Simulation summary

Experiment gives SiO2 (P42/mnm) a = 4.18, c = 2.667 Å (stishovite) and a density of 4.3 g/cm³ (stishovite). When rutile-type silicon dioxide is calculated with PBEsol, the cell parameter a is 4.194 Å, the unit-cell edge length c is 2.683 Å, the mass per unit volume is 4.228 g cm⁻³, the mean nearest-neighbour (NN) spacing is 1.768 Å and the d_min(Si–any atom) is 1.768 Å.
We ran PBE+D3(BJ) on Ga2B2N3P in P3m1 and found that its volume is 12 Å³/atom.
We ran rVV10 on BiSb in R3m (remark: without LO-TO splitting) and found that its ω_max(Γ) is 123 cm-1.
We ran r2SCAN on Pb2TiSnO6 in No. 225 (remark: doubtful: it includes the strain energy of another functional's geometry) and found that its ΔH_f is -2.1 eV atom⁻¹.
When BaSrPb2O6 in P4/mmm is calculated with PBEsol (remark: doubtful), the density of electronic states g(E) within roughly 0.2 eV on either side of the Fermi level is 0.113 states/eV per atom.
When auric sulfide (Au2S3) in No. 43 is calculated with LAK, the computed smallest direct gap is 0.442 eV.
When TlAlNP in R3m is calculated with LDA, the density of electronic states g(E) within roughly 0.2 eV on either side of the Fermi level is 0.374 states/eV per atom and the avg. Fermi velocity v_F is 5.845 10⁵ m/s.
We ran PBE on HfMo in No. 65 and found that its ΔH_f is 0.1 eV atom⁻¹.